pristine RuAl(110), C atom (bonded to O and Cr, and to 2 Ru and Al of the surface; one of 4 alike) of intact adsorbed Cr(CO)6, areal coverage of 1.00 per square nanometer by r²SCAN+rVV10 (remark: at best metastable, as a reacted form is lower) -> bond length C-O 1.23 Å, bond length C-Cr 2.07 Å, shortest bond length C-Ru (to the surface) 2.13 Å, longest bond length C-Ru (to the surface) 2.22 Å, bond length C-Al (to the surface) 2.23 Å, height above the adsorbate-free surface's top heavy atom 1.6 Å
zinc-blende InP, Er-on-In substitution, with 1 × 10²⁰ cm⁻³ of charge-neutral defects by r²SCAN + T-matrix and Boltzmann transport (remark: this method missed its lab check) -> lattice thermal conductivity at 300 K (free paths limited by boundaries to 20 nm) 4.01 W/(m K), lattice thermal conductivity at 300 K (free paths limited by boundaries to 100 nm) 8.83 W/(m K), lattice thermal conductivity at 300 K (free paths limited by boundaries to 1000 nm) 16.3 W/(m K)
La,Nb-codoped polar orthorhombic Hf0.5Zr0.5O2 (Pca2₁) with 12.5% La and 12.5% Nb on the cation sites, unstressed, one Hf12Zr12La4Nb4O64 SQS, uniform polarization inversion, polar → tetragonal → reversed polar by DFT-PBEsol (remark: not checked against measurements) -> switching barrier 12.9 meV per formula unit, energy of the reversed state relative to the start, with the dopants left in place -9.8 meV per formula unit, spontaneous polarization (half the charge switched along c) 48.8 μC/cm²
the gas-phase reaction Al(N(CH3)2)2(iPr-amd) → Al(N(CH3)2)(iPr-amd) + N(CH3)2, iPr-amd: N,N'-diisopropylacetamidinate by a collision-limit estimate on ωB97M(2)//PBE0-D3(BJ) with Lindemann falloff (remark: not checked against measurements) -> log10 of an upper bound on the rate constant in s⁻¹ (300 °C, in 100 Pa of N2) -16.1
beta-Ga2O3, Mg_Ga-H_i associate, charge 0, on the Ga site with 6 O at 1.94 to 2.07 Å, atom: O with 2 Ga at 1.80 to 1.91 Å and 1 Mg at 2.00 Å, 2.0 Å from the defect by PBEsol ΔSCF on r²SCAN geometries (remark: such values missed their lab check) -> core-level O 1s binding-energy shift (relative to the same site in the perfect crystal) -0.55 eV, core-level O 1s binding-energy shift (relative to the mean over O's sites in the perfect crystal) -0.77 eV
vacancy-compensated Sc-doped ZrO2 in the antipolar Pbca structure, 6.25% Sc on cation sites, 1.56% V_O on O sites, coherent with the (111) plane of the polar phase at +3% biaxial strain, in its own most stable orientation, one SQS supercell (Zr30Sc2O63) by r²SCAN+rVV10 -> volume per cation site 34.86 Å³, mean in-plane stress (positive if tensile) 9.8 GPa
diamond cubic Si (Fd-3m), Sn on Si's site next to a vacancy of Si, charge +1, spin 1/2, about C2h symmetry, nucleus: Sn with 6 Si at 2.87 to 2.89 Å, part of the defect, 2.87 Å from the atom with the most spin by hybrid DFT (HSE06) (remark: sensitive to the k-mesh; the isotropic part lacks core polarization) -> isotropic ¹¹⁹Sn hyperfine coupling a 541 MHz, axial ¹¹⁹Sn hyperfine coupling b (A∥ = a + 2b) 20.7 MHz
dried a-SiO2 slab with a free OH coverage of 1.4 nm⁻² and strained Si exposed at the surface, surface O atom (bonded to 2 Si, and to B of the adsorbate; 1.4 Å below the adsorbate-free surface's top heavy atom) beside intact adsorbed BF3, areal coverage of 0.69 per square nanometer by r²SCAN+rVV10 (remark: one small patch, and a learned potential made the glass; the surface is metastable, as it has a lower form; at best metastable, as a reacted form is lower) -> shortest bond length O-Si 1.69 Å, longest bond length O-Si 1.98 Å, bond length O-B (to the adsorbate) 1.58 Å
gaseous CoI(CO)3⁻, doublet, anion of: tricarbonyliodocobalt by ωB97X-D3(BJ) -> zero-point energy 0.653 eV, lowest harmonic wavenumber 37 cm-1, highest harmonic wavenumber 2114 cm-1
amorphous Al2SiO5, reaction Si-O + NH3 → Si-NH2 + H-O of one molecule with one Si-O bond, lowest found in a search over such bonds by rev-vdW-DF2 on r²SCAN+rVV10 geometries (remark: the same calculation in r2SCAN+rVV10 missed its lab check on reaction energies; a learned potential made the glass; the search is unsure in glasses with a metal) -> reaction energy (from the free gas and the empty glass, negative if favourable) -0.60 eV
gas-phase dissociative electron attachment e⁻ + Ge(OEt) → Ge + OEt⁻ by ωB97M-V//ωB97X-D3(BJ) (remark: not checked against measurements; an atom's spin-orbit lowering may be too small) -> thermochemical threshold energy at 0 K 2.06 eV
a-Al2O3 (7.2 OH/nm²), reaction Si(nBu)(OH)3 → C4H11O3Si* + H* (by O-H scission; Si(nBu)(OH)3 = butyltrihydroxysilane), in-plane cell area 1.11 nm², pressure of the gas 10 Pa by transition-state theory on ωB97M-V//r²SCAN+rVV10 (remark: r2SCAN+rVV10 missed its lab check on sticking probabilities; crowded by its periodic images; one patch of a glass that a learned potential made; the product can fall back, so it assumes a further step that takes 1 s; the slab has a lower form) -> log10 of the net rate per site in s⁻¹, ignoring competing reactions (150 °C) -5.3, log10 of the net rate per site in s⁻¹, ignoring competing reactions (250 °C) -4.2, log10 of the net rate per site in s⁻¹, ignoring competing reactions (350 °C) -4.8, log10 of the net rate per site in s⁻¹, ignoring competing reactions (450 °C) -6.4